## Ag5As in Amm2
r²SCAN results
absorption cross section per particle volume (C_abs/V) for a small sphere immersed in water, 400 to 700 nm: 18 μm²/μm³
absorption cross section per particle volume (C_abs/V) for a small sphere immersed in water, 700 to 1350 nm: 3.7 μm²/μm³